DFT results

clean C54-TiSi₂(001) slab, surface Ti atom (bonded to 8 Si, and to O of the adsorbate; 0.1 Å above the adsorbate-free surface's top heavy atom; one of 2 alike) beside intact adsorbed Ti(OiPr)4, surface coverage 0.64 nm⁻² by RPBE ΔSCF on r²SCAN+rVV10 geometries (remark: its lab check passed, but had no case like this; the thin slab distorts; the surface is metastable, as it has a lower form; its calibration, in a metal, may not carry over) => Ti 2p3/2 core-level binding energy (CLBE, Fermi-level reference, aligned to one measured peak) 454.22 eV
fluorine-terminated anatase TiO₂(101) with 5.2 terminal and 5.2 bridging F atoms per square nanometre, surface Ti atom (bonded to 4 O and F, and to I of the adsorbate; 1.7 Å below the adsorbate-free surface's top heavy atom) beside reacted SiH2I2 (split into FH2ISi (with F from the slab, with no bond to the surface) and I (on Ti)), surface coverage 0.86 nm⁻² by r²SCAN ΔSCF on r²SCAN+rVV10 geometries (remark: its lab check passed, but had no case like this; its calibration, in a metal, may not carry over; other products may be lower; less sure, as electrons probably drifted into a level that the hole pulls down; less sure for a transition metal in a compound) => binding energy E_b of the titanium 2p3/2 level with respect to the vacuum level of the surface without adsorbates (calibrated to one measured line) 464.72 eV
bare TiN(100), surface Ti atom (bonded to 5 N, and to Cl of the adsorbate; 0.1 Å below the adsorbate-free surface's top heavy atom; one of 2 alike) beside intact adsorbed SiMe2Cl2, coverage 0.86 per nm² by PBEsol ΔSCF on r²SCAN+rVV10 geometries (remark: its lab check passed, but had no case like this; partly dissociated, with a bond stretched by over 18%; its calibration, in a metal, may not carry over; at best metastable, as a reacted form is lower) => Ti 2p3/2 core-level binding energy (CLBE, Fermi-level reference, aligned to one measured peak) 454.81 eV